First-principles data

Calculations on orthorhombic Sc$_4$Sb$_3$Se (#65) (under biaxial strain of +1% in the (001) plane) with DFT-r2SCAN yield a longest distance from Se to its first shell of neighbours of 2.888 Å and a strain normal to the (001) plane of -0.680 %. With SCAN, we obtain for tetragonal Ga$_3$HgIr$_4$ (#123) a density of states within about 0.2 eV of the Fermi level of 0.371 states/eV per atom. Calculations on tetragonal Pt$_4$FeMn$_3$ (#123) with DFT (LDA) (remark: not the ground state; doubtful: the cell isn't fully relaxed) yield a volume of 13.0 Å³/atom. With evGW0@r2SCAN, we obtain for cubic Ge$_3$Cl$_8$ (#219) (pressure: 4 GPa) a calculated smallest direct gap of 6.713 eV. Calculations on MoP2 (C2/m) with DFT-r2SCAN yield an elastic Debye temperature of 618.9 K. With DFT-HSE06, we obtain for ScSb2 (P4/nmm) an energy of formation of -0.59 eV/atom. Calculations on trigonal Bi$_2$CoSr$_3$O$_9$ (#164) with DFT-r2SCAN yield a volume of 13.9 Å³/atom. With r2SCAN+D3(BJ), we obtain for C18H14N2O2Se2 (P21/c) a mean electron mass of 6.16 m_e. Calculations on monoclinic Zn$_2$HgCdTe$_4$ (#6) (ordered Pm structure with 46% unlike-atom pairs) with DFT-HSE06 yield a volume of 32.0 Å³/atom. With r2SCAN+D3(BJ), we obtain for Ba3Be3As2PH3 (R3) a calculated smallest direct gap of 2.312 eV. With vdW-DF-C09, we obtain for cubic Al$_2$RuTi (#216) (under biaxial strain of +0.75% in the (111) plane) a hole mass (harmonic mean over directions) of 0.605 m_e. With DFT-PBEsol, we obtain for Pd7Ni (Fm-3m) (spins ferromagnetic) an energy of formation of 0.02 eV/atom. With DFT-r2SCAN, we obtain for ScRhGe (P-62m) (+1.6% uniaxial strain along [11-20]) a volume of 16.5 Å³/atom. Calculations on CdSiO3 (P21/c) (+2% uniaxial strain along [010]) with PET-OMat-S+D3(BJ) (machine-learned potential) yield an energy relative to the unstrained cell of 2.436 meV/atom and a uniaxial stress, positive in tension of 3.014 GPa. With EAM (force field), we obtain for hexagonal PdCuNi$_{10}$ (#187) (remark: without LO-TO splitting) a top optical phonon of 300 cm-1. With r2SCAN+D3(BJ), we obtain for Hf4SnSSe9 (Cm) a volume of 25.2 Å³/atom.